IrCl(CO)3 adsorbed on silicon-terminated IrSi(011) (lattice axes b < a < c) with a precoverage of 7.6 I per nm², periodic surface cell of 1.57 square nanometres by r2SCAN+rVV10//rev-vdW-DF2 (remark: the same calculation in rev-vdW-DF2 missed its lab check on clean surfaces; an adsorbed state may be short-lived; it may split as it lands; it binds differently on the clean surface) => change in adsorption energy from the clean surface (positive if weaker) 2.73 eV
HfSiO4 (amorphous), reaction Hf-O + HBr → Hf-Br + H-O of one molecule with one Hf-O bond, at a typical 2.02 Å bond making Hf–O–Hf angles of 113° and 147°, target Hf bonded to 6 O, leaving O to 3 Hf by r2SCAN+rVV10 (remark: this method missed its lab check on reaction energies; a learned potential made the glass; other bonds change too; the search is unsure in glasses with a metal; the molecule splits at another bond first; the attacked bond doesn't fully break) => reaction energy (from the free gas and the empty glass, negative if favourable) 0.88 eV
ZnTe (F-43m), Al on Zn's site next to interstitial H, charge 0, C3v symmetry, local vibrational mode: the 3rd highest of 3, 2-fold degenerate by r2SCAN meta-GGA => share of the mode's kinetic energy (on the defect's Al) 0.88, share of the mode's kinetic energy (on a Te 2.65 Å from the defect's Al, the highest in share of 3 such) 0.04, share of the mode's kinetic energy (on a Te 2.65 Å from the defect's Al, the 2nd highest in share of 3 such) 0.04, share of the mode's kinetic energy (on a Te 2.65 Å from the defect's Al, the 3rd highest in share of 3 such) 0.04
NO adsorbed on Si0.5Ge0.5(100), with OH on each dimer's Si and H on its Ge, on alternate sides of the row, coverage 0.82 per nm², intact by RPBE-D3//r2SCAN+rVV10 (remark: not checked against measurements; one random arrangement of the alloy; at best metastable, as a reacted form is lower in r2SCAN+rVV10) => adsorption energy (negative if bound) -0.18 eV
O2 on α-quartz SiO2(10-10) with 7.6 vicinal OH nm⁻², associative (non-dissociative) adsorption at 0.76 nm⁻² by HSE06-D3//r2SCAN+rVV10 (remark: the same calculation in r2SCAN+rVV10 missed its lab check) => adsorption energy (negative if bound) -0.09 eV
reaction Ir(Cp)* → Ir* + (Cp)* on Ir(111) precovered with 3.9 N per nm², periodic surface cell of 1.03 square nanometres by r2SCAN+rVV10//rev-vdW-DF2 (remark: the same calculation in rev-vdW-DF2 missed its lab check on clean surfaces' barriers; DFT didn't follow the whole path) => activation barrier from the adsorbed reactant 1.81 eV, reverse activation barrier from the separately adsorbed products 0.46 eV, energy of the transition state less that on the clean surface, both relative to the gas 0.74 eV
a bilayer of PtSSe (S-Pt-Se from the bottom) on HfS2 in AbC BcA stacking, sites lettered from the bottom, anions in capitals, strained to a common lattice by optB86b-vdW (remark: not checked against measurements) => valence band maximum relative to the vacuum above -5.550 eV, conduction band minimum relative to the vacuum above -4.617 eV
amorphous In-Ga oxide (In:Ga = 3:1), Ga atom (bonded to 4 O; 3.90 Å from the defect) at an O vacancy with one H 3.6 Å away (charge -1; as H on metal; the missing O was bonded to 3 In and 1 Ga; the metals nearest to the vacant site are Ga at 1.3 Å, In at 1.7 Å, In at 2.6 Å, In at 2.6 Å and In at 3.7 Å) by r2SCAN meta-GGA (remark: such values missed their lab check; a learned potential made the glass; metals trap two of the electrons, and in HSE06 such forms are almost never as stable as charge +1) => quadrupole coupling C_Q of ⁷¹Ga -14.4 MHz, field-gradient asymmetry η 0.70
Mg-doped antipolar orthorhombic Pbca Hf0.5Zr0.5O2 with 6.25% Mg on the cation sites and 3.12% charge-compensating O vacancies on the O sites, in-plane cell vectors of the polar phase's (001) plane scaled by 0% biaxial strain, own orientation of lowest energy, one special quasi-random Hf15Zr15Mg2O62 cell by GGA-PBEsol (remark: not checked against measurements) => calculated band gap (counting any defect levels) 3.72 eV
gas-phase conversion of IrF6 to Ir(CH3S)F5 via protonolysis by CH3SH with release of HF by transition-state theory with Eckart tunneling on ωB97M-V//ωB97X-D3(BJ) (remark: this method missed its lab check on rates; one step's saddle wasn't found in DFT; needs a change of spin, so may be far slower; strong spin-orbit coupling is left out) => log10 of the reaction probability per collision (100 °C, quartet path, high-pressure limit) -3.8, log10 of the reaction probability per collision (200 °C, quartet path, high-pressure limit) -3.6, log10 of the reaction probability per collision (300 °C, quartet path, high-pressure limit) -3.5, log10 of the reaction probability per collision (400 °C, quartet path, high-pressure limit) -3.5
Rh (Fm-3m), random substitution of rhodium by zinc, 2.9 defects per 100 lattice sites by GGA-PBEsol => density 12.6 g/cm³, volume change from the perfect crystal with as many sites (uncertain by 0.5 points or more) -0.1 %
rhombohedral AlLaO3 (R-3c), H at an interstitial site paired with Hf replacing Al, charge 0, atom: Hf with 1 H at 1.88 Å and 6 O at 2.02 to 2.10 Å, part of the defect by r2SCAN meta-GGA => Bader charge of Hf (ground state) 2.48 e
Ru(0001)-p(2×2)-O (θ = 1/4, hcp sites), surface Ru atom (bonded to O and 9 Ru, and to Cl of the adsorbate; 1.1 Å below the adsorbate-free surface's top heavy atom; one of 2 alike) beside intact adsorbed WCl5, surface coverage 0.99 nm⁻² by PBEsol ΔSCF on r2SCAN+rVV10 geometries (remark: its lab check passed, but had no case like this) => core-level Ru 3d5/2 binding energy (from the Fermi level, calibrated to one measured line) 280.12 eV, core-level Ru 3d5/2 binding-energy shift (relative to the substrate's own line) 0.13 eV
ferroelectric t-BaTiO3(001) (P4mm) between (001)-oriented platinum plates with no voltage across them, N = 17 cation planes, BaO-terminated, fcc Pt with the film's in-plane lattice constant, sharp-interface single-domain model, Sr on all terminal cation sites of the top interface, upward polarization, plane numbering starting at the bottom interface by r2SCAN+rVV10 (remark: not checked against measurements) => out-of-plane polar cation-anion offset in cation plane 13 0.12 Å, out-of-plane polar cation-anion offset in cation plane 14 0.14 Å, out-of-plane polar cation-anion offset in cation plane 15 0.13 Å, out-of-plane polar cation-anion offset in cation plane 16 0.14 Å, out-of-plane polar cation-anion offset in cation plane 17 -0.06 Å
a-InGaO (In:Ga = 2:1), O atom (bonded to 3 In; 3.01 Å from the defect) at an O vacancy holding one H (charge -1; as H on metal; the missing O was bonded to 1 In and 2 Ga; nearest metals In at 1.7 Å, Ga at 1.9 Å, Ga at 2.4 Å, In at 3.2 Å and Ga at 3.4 Å) by HSE06 on r2SCAN geometries (remark: such values missed their lab check; a learned potential made the glass; it may ionize in a larger cell; metals trap two of the electrons, and in HSE06 such forms are almost never as stable as charge +1) => quadrupole coupling C_Q of ¹⁷O 6.01 MHz
clean (100) surface of TiN, surface Ti atom (bonded to 5 N, and to C of the adsorbate; 0.1 Å below the adsorbate-free surface's top heavy atom) beside the adsorbed product of the step W(CO)6 → W(CO)5* + CO*, surface coverage 0.86 nm⁻² by r2SCAN ΔSCF on r2SCAN+rVV10 geometries (remark: its lab check passed, but had no case like this; the program warned about the relaxation's electronic state; the product may have lower forms) => core-level Ti 2p3/2 binding-energy shift (relative to the substrate's own line) -0.08 eV, initial-state part of the Ti 2p3/2 shift (relative to the substrate's own line) -0.10 eV, final-state (screening) part of the Ti 2p3/2 shift (relative to the substrate's own line) 0.02 eV
polar orthorhombic HfO2 (space group 29) with cation-site Ba at 6.25% and compensating O vacancies on 3.12% of the O sublattice, single-domain (111) epitaxial film at 0% in-plane biaxial strain, single Hf30Ba2O62 SQS, 1 ∥ long axis, 3 ∥ polarization defined relative to the fluorite phase by r2SCAN+rVV10 (remark: not checked against measurements) => piezoelectric constant d33,f of a clamped film (along its normal) -3.87 pm/V
monoclinic HfO2(001) between TiN(111) electrodes, Ti atom (bonded to 3 N at 2.01 to 2.10 Å and 2 O at 2.02 to 2.19 Å; 2.0 Å from the defect's centre; in the electrode's outer plane) at an O vacancy (0.9 Å outside the electrode's outer plane) in a stack by LAK ΔSCF on r2SCAN geometries (remark: atoms' shifts narrowly missed their lab check; one small model of the interface) => core-level Ti 2p3/2 binding energy (from the Fermi level, calibrated to one measured line) 454.58 eV, core-level Ti 2p binding-energy shift (relative to the mean line inside the electrode without the defect) -0.50 eV
Ta4N5 (I4/m), In on Ta's site, rich limits set by the pure elements or spontaneous vacancies, ignoring other compounds by r2SCAN meta-GGA (remark: not checked against measurements) => solution energy (Ta-rich, In from bulk In) 4.25 eV, solution energy (N-rich, In from bulk In) 2.29 eV
free-standing ZrO2 slab (parent phase: polar orthorhombic Pca21, orientation: (010), cation layers: 6), polar axis: c, supercell: 2×1 (54 Å²), surfaces: bare, defects per supercell: 2 Y_Zr + 1 V_O, dopant position: second cation layer by r2SCAN on r2SCAN+rVV10 geometries (remark: the same calculation in r2SCAN+rVV10 missed its lab check; the doped film is only metastable; the doped film is only metastable with the dopants in the middle; includes a rearrangement of a face with the dopants in the middle) => segregation energy from the film's middle (negative if favorable) 0.181 eV per Y
MeOH adsorbed on bare monoclinic ZrO2(001), associative (non-dissociative) adsorption at 0.93 nm⁻² by ωB97M-V//r2SCAN+rVV10 (remark: the surface is metastable, as it has a lower form; at best metastable, as a reacted form is lower in r2SCAN+rVV10) => adsorption energy (negative if bound) -1.71 eV
rutile O2Sn (P42/mnm), Bi replacing Sn, total magnetization (μB): 0 for q = +1, 1 for q = 0 by DD-r2SCAN + one-dimensional multiphonon theory with HSE06 coupling (remark: from an extrapolated curve; near or past the s-wave limit, so it only shows fast capture; such values missed their lab check badly, and real capture can be far faster) => direct multiphonon capture cross-section at 300 K (electron capture at charge +1) 2.6e-12 cm²
Mo_Si at the CoSi2(111) (Si-terminated)/TaN(0001) (WC-type, N-terminated) coincidence interface, solute occupying an Si site 0.6 Å from the interface plane, one per 0.86 nm², surface cells matched 7:12, rotated by 10.9°, TaN strained -2.2% and -2.2% by r2SCAN meta-GGA (remark: not checked against measurements; an idealized interface, with no sites tried inside the TaN; a lower structure may exist; the clean interface may be only metastable) => segregation energy from a substitutional site in bulk CoSi2 (negative if bound) -0.42 eV
palladium at the coincidence-lattice interface of molybdenum (110) with the nitrogen-terminated (111) face of TiN, solute coverage 1 atom per 0.98 nm², 14:13 coincidence cell, 0.8° rotation, TiN strained 0.2% and -2.7% by GGA-PBEsol (remark: the same calculation in r2SCAN missed its lab check; an idealized interface, with no sites tried inside the TiN; the fracture surfaces are metastable) => Rice-Wang change in the work of separation per solute atom (negative if embrittling) (solute on the TiN fracture surface) 0.83 eV
gas-phase dissociative ionization e⁻ + La(allyl)3 → La(allyl)2 + allyl⁺ + 2 e⁻ by ωB97M-V//ωB97X-D3(BJ) (remark: not checked against measurements) => thermochemical threshold energy at 0 K 11.11 eV
capture of a free electron by vapor-phase As(CF3)2 with dissociation to As(CF3)⁻ + CF3 by CCSD(T)//ωB97X-D3(BJ) (remark: not checked against measurements) => thermochemical threshold energy at 0 K 0.68 eV
oxidation of the Si–Ge bond in the SiGe cluster model Si(GeH3)3-GeH3 by H2SO5 in aqueous solution, +3 explicit H2O, [preassociated etchant] = 1 M, one-step oxidation by LC-ωPBE-D3(BJ)/SMD//B3LYP-D4 (remark: this method missed its lab check; ωB97M-V's barriers for Ge and SiGe are far above those from measured etch rates) => Gibbs energy barrier at 25 °C (largest rise from the reactants or any minimum reached first) 160.4 kJ/mol, log10 of the Eyring rate per bond in s⁻¹ (25 °C, 1 mol/L of preassociated etchant) -15.3
amorphous 3:1:2 indium-gallium-zinc oxide, O atom (bonded to 1 In and 2 Ga; 2.46 Å from the defect) at an O vacancy holding two H (charge 0; as two H on metals; the missing O was bonded to 2 In, 1 Ga and 1 Zn; nearest metals In at 2.0 Å, In at 2.2 Å, Ga at 2.3 Å, Zn at 2.8 Å and Ga at 3.3 Å) by LAK on r2SCAN geometries (remark: such values missed their lab check; a learned potential made the glass; includes a lasting rearrangement of the glass) => quadrupole coupling C_Q of ¹⁷O 3.42 MHz
Si (Fd-3m), In on Si's site at the Frank partial of vacancy type, Burgers vector 1/3⟨111⟩, line along ⟨110⟩, fault plane (111), core structure: 5/7 ring, with every atom fourfold, one defect per 15.4 Å of line by HSE06 on r2SCAN geometries (remark: not checked against measurements) => most stable charge state (at the core, Fermi level at mid-gap) 1 e, most stable charge state (in the bulk, Fermi level at mid-gap) -1 e, transition level above the bulk valence band (+1/-1, at the core) 0.64 eV, transition level above the bulk valence band (0/-1, in the bulk) 0.13 eV
initially bare amorphous HfO2, then modified (O replaced by 2 Cl: 0.8 per nm²), recoil ejection of Cl from the surface, kick along the outward normal to the Cl atom, which has 2 Cl-Hf bonds to the surface and lies 0.44 Å below the highest atom, 1.19 nm² cell at 0 K, one trajectory after a recoil of 7.342 eV by r2SCAN molecular dynamics (remark: the fragment may still share charge with the slab where its flight was stopped; a learned potential made the glass) => magnetic moment within the Cl's atomic spheres (at 8.53 fs) 0.00 μB, magnetic moment within the Cl's atomic spheres (at 17.82 fs) 0.00 μB, magnetic moment within the Cl's atomic spheres (at 26.27 fs) 0.00 μB, magnetic moment within the Cl's atomic spheres (at 37.38 fs) 0.00 μB, magnetic moment within the Cl's atomic spheres (at 49.59 fs) 0.00 μB, magnetic moment within the Cl's atomic spheres (at 62.9 fs) 0.00 μB
Al3Ir (P63/mmc), (01-12) cleavage, Na3As-type crystal, split between atomic layers separated by 0.89 Å, exposing iridium and aluminum on each side by r2SCAN meta-GGA => rigid separation energy (at a rigid opening of 1.4 Å) 2.716 J/m², rigid separation energy (at a rigid opening of 1.9 Å) 3.152 J/m², rigid separation energy (at a rigid opening of 2.6 Å) 3.416 J/m², rigid separation energy (at a rigid opening of 3.6 Å) 3.547 J/m², rigid separation energy (rigidly separated, far apart) 3.606 J/m²
ClO⁻ oxidation of the Si–H bond in Si(OSiH3)2(SiH3)-H in water (cluster model of native oxide on Si), 3 additional explicit water molecules, 1 M etchant, stepwise oxidation by PBE0-D3(BJ)/SMD//B3LYP-D4 (remark: this method missed its lab check; no saddle was found, so a constrained structure stands in for it; in ωB97M-V/SMD it lies below a neighboring minimum, so is no barrier from that side) => Gibbs energy of the first transition state relative to the separated reactants (Si-O forms, 25 °C) 35.5 kJ/mol